Calculations on monoclinic Rh<sub>2</sub>Co [C2/m] with PET-OMat-S (machine-learned potential) yield a θ<sub>D</sub> from the mean sound velocity of 413.1 K. Calculations on Mg3PtAu2 [P4/mmm] with HSE03 yield a density of states N(E) averaged over approximately E<sub>F</sub> ± 0.2 eV of 0.268 states/eV per atom. With PET-MAD-S 1.6 (machine-learned potential), we obtain for monoclinic Zn<sub>2</sub>CdMg<sub>4</sub>STe<sub>6</sub> [Cm] (remark: without LO-TO splitting) a highest-frequency Γ mode without LO–TO splitting of 329 1/cm. With PET-OMAD-S (machine-learned potential), we obtain for monoclinic Hg<sub>3</sub>PI<sub>3</sub> [Pm] (on the lattice of Hg3AsI3) a bulk modulus of 14 GPa. With r²SCAN, we obtain for BaPbAl4S8 [P422] (-1.5% biaxial strain in the (100) plane) an E<sub>strain</sub> of 3.417 meV per atom and a mean in-plane stress σ<sub>∥</sub> (positive = tensile) of -1.473 GPa. Calculations on orthorhombic CaSiOSe<sub>2</sub> [P2<sub>1</sub>2<sub>1</sub>2<sub>1</sub>] with SevenNet-0 (machine-learned potential) yield a wavenumber of the lowest-lying optical phonon at the Brillouin zone centre (negative if imaginary) of 48.03 1/cm. Calculations on hexagonal Sr<sub>2</sub>Ag<sub>2</sub>PSb [P-6m2] (at 1.5 GPa) with GGA-PBEsol yield a density of states N(E) averaged over approximately E<sub>F</sub> ± 0.2 eV of 0.064 states/eV per atom. Calculations on trigonal Pb<sub>2</sub>NiF<sub>6</sub> [P-3m1] with WC yield a magnetization M of 0.22 μB per atom.